Computed values

formula & case & theory & remark & result \\
\hline
gas-phase ligand exchange InF3 + Si(CH3)3(N(CH3)2) → In(N(CH3)2)F2 + SiF(CH3)3 & - & transition-state theory with Eckart tunneling on r²SCAN-D4//ωB97X-D3(BJ) & not checked against measurements; overstated, as the saddle lies below the reactants & log₁₀ of the second-order rate constant (cm³ molecule⁻¹ s⁻¹) in the infinite-pressure limit at 100 °C -9.6; log₁₀ of the second-order rate constant (cm³ molecule⁻¹ s⁻¹) in the infinite-pressure limit at 200 °C -9.9; log₁₀ of the second-order rate constant (cm³ molecule⁻¹ s⁻¹) in the infinite-pressure limit at 300 °C -10.7; log₁₀ of the second-order rate constant (cm³ molecule⁻¹ s⁻¹) in the infinite-pressure limit at 400 °C -11.5 \\
reaction AlH2(Cp)* → AlH(Cp)* + H* on Al-terminated NiAl(100) & - & harmonic transition-state theory on RPBE//rev-vdW-DF2 & - & log10 of the fraction of gas-phase collisions with the surface that lead to reaction at 300 °C 0.0 \\
amorphous Ga-Zn mixed oxide with a molar Ga-to-Zn ratio of 5:1 & Zn atom (bonded to 4 O; 3.86 Å from the defect) at an O vacancy holding two H (charge 0; as two H on metals; the missing O was bonded to 3 Ga; nearest metals Ga at 1.9 Å, Ga at 2.1 Å, Ga at 2.6 Å, Ga at 3.0 Å and Ga at 3.4 Å) & r2SCAN meta-GGA & such values missed their lab check; a learned potential made the glass; the sign means little, as η is near 1 & C_Q(⁶⁷Zn) -20.6 MHz; EFG asymmetry parameter η 0.94 \\
amorphous In-Ga-Zn oxide (In:Ga:Zn = 1:2:1) & Ga atom (bonded to 4 O; 3.55 Å from the defect) at interstitial H (charge -1; as a hydroxyl; nearest metals Ga at 2.4 Å, Zn at 2.6 Å, In at 3.0 Å, Ga at 3.1 Å and Ga at 3.5 Å) & LAK on r²SCAN geometries & such values missed their lab check; a learned potential made the glass; it may ionize in a larger cell; metals trap two of the electrons, and in HSE06 such forms are almost never as stable as charge +1; the sign means little, as η is near 1 & C_Q(⁷¹Ga) 11.7 MHz \\
Ta on Ru's site in amorphous Ru50Ti50 & mean over sites & PBEsol on r²SCAN geometries & not checked against measurements; a learned potential made the glass; only 2 sites gave a value; sites were chosen for an easy hop of the host's atom & hopping barrier to a neighbouring vacant Ru site 0.61 eV \\
HfO2/SiO2 on Si(001) & added N atom (bonded to 2 H at 1.00 to 1.01 Å and 1 Si at 1.71 Å; 0.3 Å into the amorphous SiO2 from the Si/SiO2 interface at the channel's upper face) at a Si dangling bond (backed by two Si and one O) with added NH2 (charge 0; 0.2 Å into the amorphous SiO2 from the Si/SiO2 interface at the channel's upper face) in a stack & HSE06 hybrid DFT & one small model of the interface & IAO atomic charge of nitrogen in the electronic ground state -0.91 e \\
gaseous c-C4F7 & name: heptafluorocyclobutyl radical & binary-encounter-Bethe (BEB) theory on G0W0 levels//ωB97X-D3(BJ) & not checked against measurements & total electron impact ionisation cross-section at 100 eV 13.8 Å²; total electron impact ionisation cross-section at 200 eV 12.8 Å²; total electron impact ionisation cross-section at 500 eV 8.53 Å²; total electron impact ionisation cross-section at 1000 eV 5.45 Å² \\
amorphous oxide with a metal composition of In:Ga:Zn = 2:3:1 & In atom (with a share of the trapped electrons; neighbours O at 2.10, 2.12 and 2.15 Å; nearest metal In at 2.72 Å; 2.02 Å from the defect) at an O vacancy (charge 0; the missing O was bonded to 3 In; nearest metals In at 1.8 Å, In at 2.0 Å, In at 2.5 Å, Zn at 3.4 Å and Ga at 3.5 Å) & HSE06 on r²SCAN geometries & such values missed their lab check, which had only other elements; a learned potential made the glass & ¹¹⁵In quadrupolar coupling constant C_Q -314 MHz; EFG asymmetry parameter η 0.73 \\
β-PbF2 (111) surface & top Pb atom (originally bonded to 7 F) carrying 2 C2H5 (the surface has 2 F fewer), simulation cell with a 1.35 nm² cross-section parallel to the surface & r²SCAN+rVV10 & a state may be metastable; includes a rearrangement of the surface & net Bader charge on the Pb atom 0.91 e; total net charge on the ligands (Bader) -0.77 e; Δz of the Pb atom (positive outward) 0.10 Å; shortest lead–surface bond length 2.46 Å; residual coordination number of the Pb atom to the surface 2 \\
hydroxylated (101) face of α-cristobalite SiO2 with 4.9 OH nm⁻² present as single silanols & band of the rock of CH3 bonded to Si (the highest in wavenumber of 3 such; 3 modes per cell) at the reacting site before the step O-SiMe3* + Sn(NMe2)4 → O-Sn(NMe2)3* + SiMe3(NMe2) (earlier: SiMe3(NMe2) binds at O-H and loses NMe2 as HNMe2), cell covering 1.6 square nanometres & r²SCAN+rVV10 & not checked against measurements & surface-normal component of the infrared intensity per cell 22 km/mol \\
bare TiN (100) substrate & N atom (in C10H24N3W; bonded to 2 C and W, and to Ti of the surface) of the adsorbed product of the step W(NtBu)2(NMe2)2 → W(NtBu)2(NMe2)* + NMe2*, adsorbate coverage of 0.86 per nm² & r²SCAN ΔSCF on r²SCAN+rVV10 geometries & its lab check passed, but had no case like this; the product may have lower forms & BE(N 1s) relative to the Fermi edge with single-line experimental calibration 399.22 eV; N 1s binding energy shift relative to the substrate peak 2.00 eV; N 1s core-level shift excluding final-state screening, relative to the same line of the substrate 1.06 eV; N 1s XPS shift due to final-state effects, measured from the substrate's own peak 0.94 eV \\
amorphous oxide with a metal composition of In:Ga:Zn = 2:1:3 & Ga atom (bonded to 5 O at 1.83 to 2.13 Å), defect-free, melt-quenched sample 6 & r2SCAN meta-GGA & such values missed their lab check; a learned potential made the glass & C_Q(⁷¹Ga) -22.5 MHz; EFG asymmetry parameter η 0.30 \\